## the gas-phase dissociative ionization e⁻ + MoH5 → MoH4 + H⁺ + 2 e⁻
ωB97M-V//ωB97X-D3(BJ) results
remark: not checked against measurements
thermodynamic threshold energy at 0 K: 15.53 eV